DFT results

LAK on r²SCAN geometries predicts that an O atom (neighbours Ga at 1.89 Å (which has 3 O), In at 2.15 Å (6 O), Zn at 2.16 Å (5 O), In at 2.30 Å (6 O); 3.28 Å from the defect) at an O vacancy (charge +1; the missing O was bonded to 1 Ga and 2 Zn; nearest metals Ga at 1.8 Å, Zn at 2.1 Å, Zn at 2.1 Å, Zn at 3.2 Å and Zn at 3.5 Å) in a-InGaZnO4 (cooling rate 3 K/ps) (remark: not checked against measurements; a learned potential made the glass; this form is never the stable one in HSE06) has an isotropic ¹⁷O hyperfine coupling of -35.5 MHz, a principal ¹⁷O hyperfine value (smallest in size) of -26.3 MHz, a principal ¹⁷O hyperfine value (middle in size) of -26.4 MHz and a principal ¹⁷O hyperfine value (largest in size) of -53.8 MHz.

vdW-DF2 predicts that MoOCl4 adsorbed on bare RuO2(110) (coverage 0.85 per nm², intact) (remark: at best metastable, as a reacted form is lower in r2SCAN+rVV10) has a shortest bond from adsorbate O to surface Ru of 2.10 Å.

RPBE//r²SCAN+rVV10 predicts that the etch step (*O)3Si(OH) + HF(g) → (*O)2SiF(OH) + *OH (HF breaking the Si-O back bond) on amorphous SiO2 (4.1 OH/nm²) (initial Si site coordination: 4 O at 1.59/1.61/1.64/1.65 Å, A_cell = 1.45 nm²) (remark: r2SCAN+rVV10 missed its lab check on barriers; a higher saddle may lie on the way; one patch of a glass that a learned potential made; one site of one small amorphous model; the surface is metastable, as it has a lower form) has an activation barrier (from the adsorbed state) of 1.53 eV, a transition-state energy (relative to the separated reactants) of 1.10 eV and a reverse barrier of 0.78 eV.

r²SCAN+rVV10 gives the reaction PH2* + H* → PH* + H2(g) (elimination from an adsorbed fragment; the group's H leaves with the other site's H, and its P atom bonds to that site) at two neighbouring atoms of a step's edge (Si-PH2 and Si-H) on otherwise H-covered Si(001)-2×1 with unrebonded SB steps (4.73 nm² cell) a zero-point correction to the activation barrier of -0.11 eV and a zero-point correction to the reaction energy (to the separated products) of -0.15 eV.

harmonic transition-state theory on rev-vdW-DF2 predicts that the reaction Rh(C2H4)2(acac)* + H* → Rh(C2H4)2* + Hacac* on Rh(111) (Hacac: acetylacetone (enol), acac: acetylacetonate) (remark: this method missed its lab check on barriers; only an estimate, as no saddle converged) has a log10 of the forward rate constant in s⁻¹ (200 °C, per site at unit coverages) of 5.4, a log10 of the forward rate constant in s⁻¹ (300 °C, per site at unit coverages) of 7.1, a log10 of the forward rate constant in s⁻¹ (400 °C, per site at unit coverages) of 8.3 and a log10 of the backward rate constant in s⁻¹ (300 °C, per site at unit coverages) of 7.4.

RPBE//rev-vdW-DF2 predicts that CH2N* on N/Ti-terminated TiN(100) (remark: the same calculation in rev-vdW-DF2 missed its lab check) has a formation energy (against CH4(g), NH3(g) and H2(g)) of 2.28 eV.

detailed balance with unit sticking on optB88-vdW//rev-vdW-DF2 predicts that WOF3 adsorbed on W(110) (remark: the same calculation in rev-vdW-DF2 missed its lab check on binding energies) has a log10 of the desorption rate constant in s⁻¹ (200 °C) of -29.0, a log10 of the desorption rate constant in s⁻¹ (300 °C) of -20.6 and a log10 of the desorption rate constant in s⁻¹ (400 °C) of -14.8.

harmonic transition-state theory on r²SCAN+rVV10//rev-vdW-DF2 predicts that the reaction BHBr* → BBr* + H* on Mo(321) (remark: the same calculation in rev-vdW-DF2 missed its lab check on barriers; the barrier may be too low, as DFT didn't follow the whole path) has a log10 of the forward rate constant in s⁻¹ (200 °C) of 9.7, a log10 of the forward rate constant in s⁻¹ (300 °C) of 10.2, a log10 of the forward rate constant in s⁻¹ (400 °C) of 10.6 and a log10 of the backward rate constant in s⁻¹ (300 °C, per site at unit coverages) of 2.6.

G0W0 from r²SCAN + r²SCAN relaxation energies gives an Y substitutional on C in 4H-SiC in #186 (lattice site of multiplicity 2 and Wyckoff letter a, bonded to 4 Si, bond lengths averaging 1.89 Å) (remark: a charge may not be stable; an unsure finite-size correction; less sure for a partly filled d or f shell; the host's gap may be too narrow; not converged with the cell's size; not checked against measurements) a transition level above valence band (+5/+4) of -0.04 eV.

HSE06 on r²SCAN geometries gives an O atom (bonded to 1 In, 1 Ga and 2 Zn at 1.94 to 2.30 Å) in amorphous InGaZnO_x (In/Ga/Zn molar ratio 1/3/2) (quenched structure 5, no defects) (remark: such values missed their lab check; a learned potential made the glass; the sign means little, as η is near 1) a quadrupole coupling C_Q of ¹⁷O of 2.16 MHz.

HSE gives a vacancy of S in free-standing monolayer 1T-SnS2 (remark: such sites, shapes and spins missed their lab check) a net spin moment (charge +2) of 0.0 μB, a net spin moment (charge +1) of 1 μB, a net spin moment (charge 0) of 0.0 μB, a net spin moment (charge -1) of 1 μB and a net spin moment (charge -2) of 0.0 μB.

r²SCAN predicts that Ge in an interstitial position in theta-Al2O3 in #12 (most stable configuration on the diffusion path) (remark: not checked against measurements) has a lowest principal value of the elastic dipole (positive if it expands the crystal) (charge 0) of 11.9 eV, a middle principal value of the elastic dipole (positive if it expands the crystal) (charge 0) of 25.6 eV and a highest principal value of the elastic dipole (positive if it expands the crystal) (charge 0) of 48.2 eV.

HSE predicts that a Cr substitutional on In in c-In2O3 (most stable geometry for each charge state) (remark: not checked against measurements) has a relaxation volume (charge +1, Fermi level at the valence band top) of -10.3 Å³ and a relaxation volume (charge +1, Fermi level at the conduction band bottom) of -4.3 Å³.

transition-state theory on rev-vdW-DF2//r²SCAN+rVV10 predicts that the reaction NH2* + pyrrole → NC4H4* + NH3 on a-Si3N4 slab terminated by NH2 (4.3 nm⁻²) and NH (4.3 nm⁻²) (surface cell area 1.16 nm², p = 10 Pa) (remark: this method missed its lab check on sticking probabilities; its edge-sharing tetrahedra may be unusually reactive; one patch of a glass that a learned potential made; the slab has a lower form; with estimated vibrations) has a Arrhenius activation energy of the reaction from the adsorbed state (250 °C) of 1.59 eV, a log10 of the rate constant of the reaction from the adsorbed state in s⁻¹ (250 °C) of -3.8, a log10 of the reverse rate constant in s⁻¹ (250 °C) of -0.3 and a log10 of the reaction probability per collision (250 °C) of -14.0.

r²SCAN+rVV10 gives the etch step *Zr + *OH + HCl(g) → *Zr-Cl + H2O(g) (HCl turning OH into H2O) on hydroxylated monoclinic ZrO2(-111), with 2.3 terminal OH, 2.3 bridging OH and 2.3 H2O per nm² (cell area 1.33 nm²) (remark: not checked against measurements) a reaction energy (from the separated reactants to the separated products) of -0.42 eV, a reaction energy (from the separated reactants to the separated products, at the best site found) of -0.49 eV, a reaction energy (from the separated reactants to the adsorbed products, before desorption) of -1.61 eV and a desorption energy of the gaseous product of 1.19 eV.

dielectric-dependent range-separated hybrid r²SCAN predicts that O2 substituting for Se in freestanding single-layer GaSe (remark: depends on the cell's size; the defect holds the carrier little better than the perfect sheet does; a charge is only barely stable; such values missed their lab check) has a transition level above valence band (-1/-2) of 3.66 eV, a transition level below conduction band (-1/-2) of 0.08 eV and a transition level relative to the vacuum level (-1/-2) of -3.14 eV.